Calculated properties

Calculations on AuSb3O6 (P2/m) (at 10 GPa) with TASK (remark: doubtful) yield a conduction-band effective mass of 1.46 m0.

Calculations on an isolated sheet of AgP$_{2}$BiSe$_{6}$ with AM05 yield a conduction-band effective mass of 0.20 m0.

With AK13, we obtain for AgSc2AlO5 (P3m1) a conduction-band effective mass of 0.92 m0.

With PBEsol, we obtain for tristrontium tungstate (Fm$\bar{3}$m) (at the lattice parameters of Ba$_{3}$WO$_{6}$) a conduction-band effective mass of 0.79 m0.

With PBEsol, we obtain for Zr$_{2}$N$_{2}$O (I4/mmm) ((100) biaxial strain, ε = +2%) (remark: doubtful) a conduction-band effective mass of 0.35 m0.

Calculations on Hg$_{3}$Mg$_{5}$S$_{7}$Se (P3m1) with HSE06 yield a conduction-band effective mass of 0.21 m0.

With HSE06, we obtain for Ag2CdSiS3Te (Cm) (+2.4% biaxial strain in the (001) plane, other dimensions held) a conduction-band effective mass of 0.19 m0.

With r2SCAN+D3(BJ), we obtain for PbH$_{3}$BrClF (Pnma) (pressure: 2 GPa) a conduction-band effective mass of 1.19 m0.

Calculations on Bi$_{2}$TaPO$_{8}$ (P2/c) with PBEsol yield a conduction-band effective mass of 0.76 m0.

Calculations on Ge$_{2}$Sn$_{2}$Se$_{3}$Te (Amm2) with r2SCAN+rVV10 yield a conduction-band effective mass of 0.23 m0.

With r2SCAN, we obtain for CuAgAl$_{2}$S$_{2}$Te$_{2}$ (C2) (P1 chemical order, 50% hetero-pairs) a conduction-band effective mass of 0.21 m0.

Calculations on Rb$_{4}$MoS$_{4}$ (P$\bar{4}$3m) (strained +1.2% in shear between [110] and [001]) with PBEsol (remark: doubtful: the gap is so narrow that the bands may be inverted) yield a conduction-band effective mass of 0.92 m0.

Calculations on SrCaW$_{2}$O$_{8}$ (I$\bar{4}$) with TPSS (remark: doubtful) yield a conduction-band effective mass of 3.40 m0.

With PBEsol, we obtain for Rb4F3Br (Pmmm) a conduction-band effective mass of 0.45 m0.

Calculations on C$_{4}$H$_{12}$Si (Pnma) with r2SCAN+rVV10 yield a conduction-band effective mass of 0.58 m0.

Calculations on ZrSnPt2Se8 (P1) with rev-vdW-DF2 (remark: doubtful: the gap is so narrow that the bands may be inverted) yield a conduction-band effective mass of 0.65 m0.

With HSE06+D3(BJ), we obtain for C$_{24}$H$_{20}$ClNO$_{2}$Te$_{2}$ (P$\bar{1}$) (remark: doubtful) a conduction-band effective mass of 7.03 m0.

Calculations on C$_{4}$Cl$_{4}$S$_{3}$ (P$\bar{1}$) (pressure: 1 GPa) with rVV10 yield a conduction-band effective mass of 1.64 m0.

Calculations on Hf$_{4}$SnS$_{6}$Se$_{4}$ (P3m1) (pressure: 0.5 GPa) with GLLB-SC yield a conduction-band effective mass of 0.55 m0.

Calculations on CaIn$_{2}$SiO$_{6}$ (Cc) with PBEsol yield a conduction-band effective mass of 0.34 m0.

Calculations on C$_{9}$Fe$_{3}$O$_{9}$Te$_{2}$ (P$\bar{1}$) with r2SCAN+rVV10+SOC (remark: doubtful) yield a conduction-band effective mass of 5.11 m0.

With r2SCAN, we obtain for ZnAlInS$_{2}$Te$_{2}$ (C2) (remark: doubtful) a conduction-band effective mass of 0.26 m0.

Calculations on Rb$_{2}$CaSe$_{2}$O$_{8}$ (R$\bar{3}$m) with TASK yield a conduction-band effective mass of 0.69 m0.

Calculations on RbCuF$_{6}$ (R$\bar{3}$m) (at the lattice parameters of RbAgF$_{6}$) with rSCAN (remark: doubtful) yield a conduction-band effective mass of 4.43 m0.

With LDA, we obtain for vacancy-ordered double perovskite Rb$_{2}$SeBr$_{6}$ a conduction-band effective mass of 0.39 m0.

With EV93, we obtain for CsK2Ag3C6 (C2/m) (on the lattice of RbK2Ag3C6) (remark: doubtful) a conduction-band effective mass of 0.56 m0.

With PBEsol, we obtain for In$_{4}$Al$_{3}$P$_{4}$As$_{3}$ (R3m) (pressure: 0.5 GPa) a conduction-band effective mass of 0.08 m0.

Calculations on C$_{18}$H$_{10}$Cl$_{2}$O$_{2}$Se$_{2}$ (P2$_{1}$/c) with mTASK yield a conduction-band effective mass of 2.58 m0.

With LDA, we obtain for C$_{6}$H$_{3}$F$_{3}$ (C2/c) (pressure: 2 GPa) a conduction-band effective mass of 2.98 m0.

Calculations on LiBSe$_{2}$ (I$\bar{4}$2d) (uniaxial strain ∥ [001]: -1.5%, transverse dimensions constant) with PBEsol yield a conduction-band effective mass of 0.39 m0.

Calculations on TlBr$_{2}$I (P6$_{3}$/mmc) with PBEsol yield a conduction-band effective mass of 0.74 m0.

With r2SCAN, we obtain for Mg$_{2}$HgC$_{3}$N$_{6}$ (C2/m) (remark: doubtful) a conduction-band effective mass of 1.08 m0.